First-principles data

[HSE06 hybrid DFT] ZrSn3O8 (space group Immm) (remark: doubtful: it includes the strain energy of another functional's geometry): mixing enthalpy with respect to P42/mnm SnO₂ and P42/mnm ZrO₂ = 20.34 meV per atom